Ag3Sn, (100)-oriented slab, thickness of about 7 Å, with substitution of the outermost Ag by Pd; DFT-LDA (remark: doubtful); density of states within about 0.2 eV of the Fermi level 0.367 states/eV per atom
La3ScGe3 (space group P-6m2), (11-20) surface, 7.0 Å film; DFT (PBE); density of states within about 0.2 eV of the Fermi level 0.813 states/eV per atom
D03 Mg3La(1 1 0) surface, 10.5 Å thick layer; DFT (PBEsol); density of states within about 0.2 eV of the Fermi level 0.726 states/eV per atom
Mo; DFT (PBE); density of states within about 0.2 eV of the Fermi level 0.624 states/eV per atom; mean Fermi velocity 7.852 10⁵ m/s
MgIn2, (010) film, about 9 Å thick ({001} on the underlying tetragonal axes); DFT (PBEsol); density of states within about 0.2 eV of the Fermi level 0.518 states/eV per atom
B31 NiSi(0 0 1) surface, 5.6 Å thick layer; DFT (PBE); density of states within about 0.2 eV of the Fermi level 0.639 states/eV per atom
monoclinic PtPdGeSi(0 1 0) surface (space group #11), 5.4 Å thick layer; DFT-LDA; density of states within about 0.2 eV of the Fermi level 0.468 states/eV per atom
zinc blende Sn0.5Ge0.5; rev-vdW-DF2 (remark: doubtful); density of states within about 0.2 eV of the Fermi level 0.067 states/eV per atom